| crystal | symmetry | system | theory | result |
|---|---|---|---|---|
| NiSb4Sc4 | P-43m | - | DFT (r2SCAN) | volume 23.5 Å³/atom |
| ordered ScSe0.5S0.5 | R-3m | - | DFT (r2SCAN) | magnetic moment 0.00 μB/atom |
| As2O12PbSc2Sr3 | Pn-3m | - | DFT (r2SCAN) | density 6.24 g/cm³; energy above competing phases 69 meV/atom; cohesive energy 5.44 eV/atom |
| AlGeMg | Pnma | (001)-oriented surface | DFT (r2SCAN) | work function 3.73 eV |